Calculated properties

According to r²SCAN, lithium on the beryllium site next to the hydrogen interstitial in α-beryllium oxide (charge 0, Cs symmetry, local vibrational mode: the only one, mainly a stretch of O-H) (remark: rough, as the stretch pulls hard on its neighbours) has a Δω<sub>harm</sub> (H→D at the defect) of -1027.7 cm⁻¹, a harmonic H/D frequency ratio with the defect's H replaced by D of 1.377 and a Δω<sub>harm</sub> (¹⁶O → ¹⁸O at an O site 0.96 Å from the defect H) of -10.9 cm⁻¹. According to r²SCAN, the hydrogen interstitial next to the hydrogen interstitial in bixbyite yttrium oxide (charge 0, C1 symmetry, local vibrational mode: the 2nd highest of 6) (remark: the structure may be metastable in r2SCAN) has an isotope shift of the harmonic frequency on replacing both H atoms of the defect with D of -351.9 cm⁻¹ and a ratio of harmonic wavenumbers before and after replacing both H atoms in the defect with deuterium of 1.399. According to r²SCAN, silicon on the indium site next to the phosphorus vacancy in indium phosphide (InP) (charge 0, Cs symmetry, local vibrational mode: the 5th highest of 6, in a phonon gap) (remark: its lab check passed, but had no case like this) has a Δω<sub>harm</sub> (²⁸Si→³⁰Si at defect Si) of -2.2 cm⁻¹. According to r²SCAN, gallium on the indium site next to the oxygen self-interstitial in c-indium oxide (charge +1, C1 symmetry, local vibrational mode: the only one, mainly a stretch of O-O) (remark: its lab check passed, but had no case like this) has a harmonic ¹⁶O → ¹⁸O isotope shift for the defect O atom of -30.4 cm⁻¹ and a change in harmonic vibrational wavenumber when one ¹⁶O located 1.35 Å from the defect's oxygen is replaced by ¹⁸O of -28.7 cm⁻¹.